First-principles data

Y2Pt2In (space group P4/mbm), (100) surface, 11.5 Å film by WC (remark: doubtful: it includes the strain energy of another functional's geometry) => surface energy per unit area 1.6 J m-2
Ga4PtRu3 (space group R-3m), cadmium atom occupying a gallium lattice site (14-fold site), substitution level 1/16 by r2SCAN => a 4.276 Å, c-axis length 21.00 Å, ⟨dNN⟩ (dopant site, 14-fold coordination) 2.827 Å, relative change in volume per atom 1.351 %
B2 osmium monosilicide, neutral osmium-site vacancy, silicon-rich, 32 atoms/cell by vdW-DF-cx (remark: doubtful: it includes the strain energy of another functional's geometry) => formation energy E_f 1.1 eV
Au2In, (101) film, about 9 Å thick, with Bi for the outermost In by optB88-vdW => density of states within about 0.2 eV of the Fermi energy 0.388 states/eV per atom
PdIrHf2 (001) (space group Cmcm), slab thickness = 8.6 Å by PBEsol => WF 4.2 eV
Ga3Zn2Ca (space group P6/mmm) by PBEsol => density of states within about 0.4 eV of the Fermi energy 0.343 states/eV per atom
Ti2Sn3S6Se4 (space group P-1) by r2SCAN+D3(BJ) => density of states within about 0.4 eV of the Fermi energy 0.149 states/eV per atom
johachidolite AlCaB3O7, neutral boron-site vacancy (site 1 of 2), 48-site supercell by HSE06 => average outward displacement of the defect's nearest neighbors 0.134 Å, displacement d_max of the most displaced host atom 0.154 Å
HgCd4SeTe4 (100) (space group Imm2), slab thickness = 6.8 Å by HSE06 => average nearest-neighbour interatomic distance 2.727 Å, vertical distance between the film's topmost and bottommost nuclei 5.021 Å, shortest interatomic distance d_min 2.604 Å
Ti5Se4 (space group I4/m), Li substituting for Ti (12-fold site), 10% Li by optB86b-vdW => density of states within about 0.4 eV of the Fermi energy 0.750 states/eV per atom
SnPdRh2 (space group I4/mmm) by r2SCAN+rVV10 => density of states within about 0.2 eV of the Fermi energy 1.254 states/eV per atom, mean carrier speed at the Fermi energy 2.733 10⁵ m/s
Ni4La2MgGe3 (space group P-4m2), neutral lanthanum-site vacancy, 30 atoms per supercell, pure elements as reference by PBEsol => formation energy E_f 4.2 eV